Ca6As3Br2Cl in P31m was studied in DFT-PBEsol, where its ρ equals 3.022 g cm⁻³, its average nearest-neighbor distance ⟨d_NN⟩ equals 2.850 Å, its unit cell dimension a equals 7.509 Å, its c equals 7.433 Å, its Cl–neighbour distance averaged over the 4 closest atoms equals 2.935 Å and its Br–neighbour distance averaged over the 4 closest atoms equals 3.009 Å. Within DFT (r2SCAN), cubic ordered Na₀.₇₅Li₀.₂₅Cl in Pm-3m is found to have a ρ of 2.189 g cm⁻³, an average nearest-neighbor distance ⟨d_NN⟩ of 2.743 Å, a unit cell dimension a of 5.486 Å, a Na–neighbour distance averaged over the 6 closest atoms of 2.743 Å and a Li–neighbour distance averaged over the 6 closest atoms of 2.743 Å. monoclinic NaLiTaNbO₆ in C2 was studied in DFT-PBEsol, where its ρ equals 5.140 g cm⁻³, its average nearest-neighbor distance ⟨d_NN⟩ equals 1.991 Å, its unit cell dimension a equals 5.126 Å, its unit-cell edge length b equals 9.652 Å, its c equals 5.299 Å and its β (conventional cell) equals 99.87 °. Within DFT-PBE, LiCuAg6O4 in I222 is found to have a ρ of 7.301 g cm⁻³, an average nearest-neighbor distance ⟨d_NN⟩ of 2.101 Å, a unit cell dimension a of 5.843 Å, a unit-cell edge length b of 6.234 Å, a c of 9.761 Å and a Li–neighbour distance averaged over the 4 closest atoms of 2.029 Å. Within DFT (LDA), trigonal Ag₃Au in P-3m1 is found to have a ρ of 13.38 g cm⁻³, an average nearest-neighbor distance ⟨d_NN⟩ of 2.825 Å, a unit cell dimension a of 2.837 Å, a c of 9.269 Å, an Au–neighbour distance averaged over the 12 closest atoms of 2.845 Å and an Ag–neighbour distance averaged over the 12 closest atoms of 2.834 Å. Within DFT-PBE, monoclinic InAl₂Ga₃N₆ in Pm is found to have a ρ of 5.317 g cm⁻³, an average nearest-neighbor distance ⟨d_NN⟩ of 1.941 Å, a unit cell dimension a of 5.618 Å, a unit-cell edge length b of 3.236 Å, a c of 7.937 Å and a β (conventional cell) of 90.05 °. Within DFT-PBEsol, monoclinic Al₆AsP₅ in Cm is found to have a ρ of 2.599 g cm⁻³, an average nearest-neighbor distance ⟨d_NN⟩ of 2.374 Å, a unit cell dimension a of 6.741 Å, a unit-cell edge length b of 11.68 Å, a c of 6.741 Å and a β (conventional cell) of 109.5 °. Within PBE+D3(BJ), hexagonal Al₂GaB₃N₃As₃ in P-62m is found to have a ρ of 3.796 g cm⁻³, an average nearest-neighbor distance ⟨d_NN⟩ of 1.882 Å, a unit cell dimension a of 5.663 Å, a c of 6.660 Å, a Ga–neighbour distance averaged over the 3 closest atoms of 1.931 Å and an Al–neighbour distance averaged over the 3 closest atoms of 1.867 Å. Within DFT-PBEsol, L12 AgAu₃ in Pm-3m is found to have a ρ of 17.19 g cm⁻³, an average nearest-neighbor distance ⟨d_NN⟩ of 2.879 Å, a unit cell dimension a of 4.072 Å, an Ag–neighbour distance averaged over the 12 closest atoms of 2.879 Å and an Au–neighbour distance averaged over the 12 closest atoms of 2.879 Å. Within DFT (r2SCAN), monoclinic AlIn₅P₂As₃Sb in Cm is found to have a ρ of 5.084 g cm⁻³, an average nearest-neighbor distance ⟨d_NN⟩ of 2.566 Å, a unit cell dimension a of 18.55 Å, a unit-cell edge length b of 4.262 Å, a c of 8.577 Å and a β (conventional cell) of 103.4 °. monoclinic Ga₂Al₂NAs₂P in Cm was studied in DFT-PBE, where its ρ equals 4.212 g cm⁻³, its average nearest-neighbor distance ⟨d_NN⟩ equals 2.159 Å, its unit cell dimension a equals 10.62 Å, its unit-cell edge length b equals 7.590 Å, its c equals 7.596 Å and its β (conventional cell) equals 90.12 °. Within DFT-PBE, monoclinic BeGeAsP in Pm is found to have a ρ of 4.077 g cm⁻³, an average nearest-neighbor distance ⟨d_NN⟩ of 2.265 Å, a unit cell dimension a of 6.539 Å, a unit-cell edge length b of 3.782 Å, a c of 6.557 Å and a β (conventional cell) of 109.6 °.